{"formula": "BiVN₂F₂", "sg": "Cmmm, orthorhombic", "xc": "HSE06", "largest on-site spin moment [μ_B]": 1.408}
{"formula": "ordered Na₀.₈Li₀.₂F", "sg": "I4/mmm, tetragonal", "case": "ε_biax = +1% in the (001) plane", "xc": "PBE", "volume [Å³ per atom]": 12.4}